Q: What does PBEsol give for Si: the Si(001) surface with 1 P and 1 H added, structure bae471?
A: The energy referenced to the starting point is -0.21 eV.